| Crystal | Symmetry | System | Theory | Nearest-neighbor distance of C in bulk, q = 0 [Å] | Lowdin charge of C, bulk defect in charge state 0 [e] | V_rel in bulk (charge state 0) [Å³] |
|---|---|---|---|---|---|---|
| Ge | Fd-3m, #227 | interstitial carbon atom at a 30° Shockley partial dislocation, Burgers vector 1/6⟨112⟩, line along ⟨110⟩, glide plane (111), core structure: glide set, with its core atoms paired along the line, one defect per 16.1 Å of line | r2SCAN | 1.83 | -0.85 | 12.7 |